Simulation summary

With r2SCAN+SOC, we obtain for Ba$_{2}$SnBi$_{2}$ (100) [P4/mbm] (film thickness 12.6 Å) (remark: doubtful: it includes the strain energy of another functional's geometry) a surface energy of 0.37 J/m2.
Calculations on Zr$_{3}$Ti$_{3}$Ge$_{2}$Si (10$\bar{1}$0) [P$\bar{6}$2m] (film thickness 18.2 Å) with PBEsol yield a surface energy of 2.34 J/m2.